DFT results

Compound  Symmetry  Case  Functional  Result
Ag4 Bi3 Cd4 Sb1  I4mm  -  r²SCAN  elastic stiffness constant C33 93.61 GPa; elastic stiffness constant C44 8.20 GPa; Poisson's ratio (Voigt–Reuss–Hill average) 0.424; polycrystalline longitudinal sound velocity 2.781 km s⁻¹; isotropic aggregate VS 1.011 km s⁻¹; Debye temperature (elastic) 118.4 K
In3 Pt4 Sn1  I4/mmm  -  GGA-PBEsol  elastic stiffness constant C33 163.3 GPa; elastic stiffness constant C44 27.62 GPa; Poisson's ratio (Voigt–Reuss–Hill average) 0.452; polycrystalline longitudinal sound velocity 3.474 km s⁻¹; isotropic aggregate VS 1.026 km s⁻¹; Debye temperature (elastic) 133.6 K
B1 Ga1 In2 P4  I-42m  with the lattice vectors of In2GaBAs4  r²SCAN  elastic stiffness constant C33 105.1 GPa; elastic stiffness constant C44 53.04 GPa; Poisson's ratio (Voigt–Reuss–Hill average) 0.153; polycrystalline longitudinal sound velocity 5.252 km s⁻¹; isotropic aggregate VS 3.361 km s⁻¹; Debye temperature (elastic) 387.9 K
Cd1 Cl6 Sn1  P312  -  PBEsol+D3  elastic stiffness constant C33 67.33 GPa; elastic stiffness constant C44 18.21 GPa; Poisson's ratio (Voigt–Reuss–Hill average) 0.324; polycrystalline longitudinal sound velocity 4.106 km s⁻¹; isotropic aggregate VS 2.097 km s⁻¹; Debye temperature (elastic) 244.3 K
Cr2GaC MAX phase  -  -  GGA-PBEsol  elastic stiffness constant C33 370.5 GPa; elastic stiffness constant C44 146.1 GPa; Poisson's ratio (Voigt–Reuss–Hill average) 0.235; polycrystalline longitudinal sound velocity 7.250 km s⁻¹; isotropic aggregate VS 4.267 km s⁻¹; Debye temperature (elastic) 638.0 K
Bi1 O6 Sb1 Sc2  R3  -  GGA-PBEsol  elastic stiffness constant C33 92.84 GPa; elastic stiffness constant C44 31.61 GPa; Poisson's ratio (Voigt–Reuss–Hill average) 0.268; polycrystalline longitudinal sound velocity 4.308 km s⁻¹; isotropic aggregate VS 2.425 km s⁻¹; Debye temperature (elastic) 335.7 K
LaSr3Pd  I4mm  -  GGA-PBEsol  elastic stiffness constant C33 24.07 GPa; elastic stiffness constant C44 11.84 GPa; Poisson's ratio (Voigt–Reuss–Hill average) 0.250; polycrystalline longitudinal sound velocity 2.826 km s⁻¹; isotropic aggregate VS 1.632 km s⁻¹; Debye temperature (elastic) 155.6 K
Ge1 Ir2 Ni2 Si1  P4mm  -  r²SCAN  elastic stiffness constant C33 389.1 GPa; elastic stiffness constant C44 53.10 GPa; Poisson's ratio (Voigt–Reuss–Hill average) 0.380; polycrystalline longitudinal sound velocity 5.005 km s⁻¹; isotropic aggregate VS 2.205 km s⁻¹; Debye temperature (elastic) 317.6 K
Cd1 K2 O4 Ti1  I-4  -  r²SCAN  elastic stiffness constant C33 38.45 GPa; elastic stiffness constant C44 21.79 GPa; Poisson's ratio (Voigt–Reuss–Hill average) 0.371; polycrystalline longitudinal sound velocity 4.170 km s⁻¹; isotropic aggregate VS 1.889 km s⁻¹; Debye temperature (elastic) 245.0 K
Ni1 Se2  P63mc  -  HSE06+D3(BJ)  elastic stiffness constant C33 77.86 GPa; elastic stiffness constant C44 14.69 GPa; Poisson's ratio (Voigt–Reuss–Hill average) 0.325
LaH2I  R-3m  -  rev-vdW-DF2  elastic stiffness constant C33 39.57 GPa; elastic stiffness constant C44 9.48 GPa; Poisson's ratio (Voigt–Reuss–Hill average) 0.241
P1 Si1 V1  P4/nmm  -  r²SCAN  elastic stiffness constant C33 427.6 GPa; elastic stiffness constant C44 85.27 GPa; Poisson's ratio (Voigt–Reuss–Hill average) 0.212; polycrystalline longitudinal sound velocity 8.562 km s⁻¹; isotropic aggregate VS 5.176 km s⁻¹; Debye temperature (elastic) 720.6 K
Co1 Ni2 Si4 Ti2  P-3m1  -  HSE  elastic stiffness constant C33 220.8 GPa; elastic stiffness constant C44 44.87 GPa; Poisson's ratio (Voigt–Reuss–Hill average) 0.385; polycrystalline longitudinal sound velocity 6.584 km s⁻¹; isotropic aggregate VS 2.844 km s⁻¹; Debye temperature (elastic) 399.8 K
Co1 Pd5 Si3  I-4m2  -  r²SCAN  elastic stiffness constant C33 292.7 GPa; elastic stiffness constant C44 43.35 GPa; Poisson's ratio (Voigt–Reuss–Hill average) 0.358; polycrystalline longitudinal sound velocity 5.488 km s⁻¹; isotropic aggregate VS 2.578 km s⁻¹; Debye temperature (elastic) 352.9 K
Ca1 Sb2 Sc1  I4/mmm  -  GGA-PBEsol  elastic stiffness constant C33 62.92 GPa; elastic stiffness constant C44 25.99 GPa; Poisson's ratio (Voigt–Reuss–Hill average) 0.261; polycrystalline longitudinal sound velocity 3.719 km s⁻¹; isotropic aggregate VS 2.116 km s⁻¹; Debye temperature (elastic) 233.3 K
Ba2 Br2 S1  R-3m  with the lattice vectors of Pb2SBr2  r²SCAN+rVV10  elastic stiffness constant C33 72.59 GPa; elastic stiffness constant C44 28.85 GPa; Poisson's ratio (Voigt–Reuss–Hill average) 0.380